DFT results

Compound, Space group, Case, Functional, Result
RuRh₂Ga₃, P4/mmm, -, GGA-PBEsol, ΔEf -0.62 eV per atom
Ti₃VS₆Se₂, P3m1, at the lattice parameters of W₃VS₆Se₂, HSEsol, maximum local spin moment 1.085 μB